Simulation summary

Formula, Case, Theory, Remark, Result
Ir(CH₂CHCH₂)(CH₂CHCH) on the (111) surface of iridium, -, rev-vdW-DF2, this method missed its lab check, formation energy referenced to solid Ir and gas-phase CH₄ and H₂ 4.80 eV
SiC adsorbed on Rh(111), -, rev-vdW-DF2, this method missed its lab check, "formation energy relative to CH₄(g), SiH₄(g) and H₂(g) 0.37 eV"
MoO(C₂H₅)Cl₂ on the (110) surface of molybdenum, -, rev-vdW-DF2, this method missed its lab check, "formation energy referenced to solid Mo and gas-phase CH₄, HCl, H₂O and H₂ -3.31 eV"
interstitial O₂ in amorphous InGaZnO_x (In:Ga:Zn = 1:3:6), "void-adjacent site where it sits as triplet O₂ in charge state 0, neither O bonded to a metal, E_F at the CBM, relative to O₂ gas", DFT-r2SCAN, "a learned potential made the glass; not checked against measurements, and a related check on crystals missed; without dispersion; one site in one model", defect formation energy E^f[X^q] for q = 0 0.03 eV; defect formation energy E^f[X^q] for q = -1 -0.13 eV; defect formation energy E^f[X^q] for q = -2 -0.62 eV
BN adsorbed on Ni/Si-terminated NiSi(111), -, rev-vdW-DF2, this method missed its lab check, "formation energy relative to BH₃(g), NH₃(g) and H₂(g) -1.21 eV"
interstitial H2O (molecular or as 2 OH) in amorphous InGaZnO₄ quenched at 3 K/ps, "at a site beside a void where it rests at charge 0 as two hydroxyls, with O bonded to Ga at 1.90 Å, In at 2.29 Å, and O bonded to Ga at 1.99 Å, Ga at 2.05 Å, Zn at 2.21 Å, Fermi level at the conduction band minimum, against water vapour", HISS, "a learned potential made the glass; not checked against measurements, and a related check on crystals missed; without dispersion; one site in one model", defect formation energy E^f[X^q] for q = 0 -0.74 eV
an N vacancy near the interface of pseudomorphic Al0.25Ga0.75N on GaN(0001), "3.5 Å into the Al0.25Ga0.75N from interface 1, the Ga face, (0001), of GaN against Al0.25Ga0.75N, at a site bonded to 1 Al + 3 Ga, Fermi level at the VBM of GaN, against N2 molecules", DFT-r2SCAN, one site in one model; not checked against measurements, E^f (q = +3) 2.04 eV; E^f (q = +2) 2.17 eV; E^f (q = +1) 2.16 eV; E^f (q = 0) 4.73 eV; E^f (q = -1) 7.56 eV
SiH2N(C(CH3)(NCH3))(CH3) adsorbed on Ru/Si-terminated CsCl-type RuSi(110), -, r²SCAN+rVV10//rev-vdW-DF2, the same calculation in rev-vdW-DF2 missed its lab check, ΔE_f [CH₄(g)/NH₃(g)/SiH₄(g)/H₂(g) reference] 2.47 eV